Simulation summary

r2SCAN run on monoclinic Cu2BaF6 (P21/m, no. 11) finished: elastic modulus c44 = 28.1 GPa, elastic modulus c55 = 23.2 GPa, elastic modulus c66 = 23.7 GPa, elastic modulus c15 = 3.1 GPa, elastic modulus c25 = 7.3 GPa, elastic modulus c35 = 1.6 GPa
r2SCAN run on orthorhombic erbium monosilicide (Cmcm, no. 63) finished: nearest-neighbour Si–Si distance = 2.48 Å, nearest-neighbour Er–Si distance = 2.91 Å
r2SCAN run on tetragonal AlMg7 (I4/mmm, no. 139) finished: bulk modulus B = 43 GPa
r2SCAN+rVV10 run on trigonal TmCaTlBr6 (P-31c, no. 163) finished: effective mass of conduction electrons within the a–b plane = 1.4 m0, me*[001] = 0.94 m0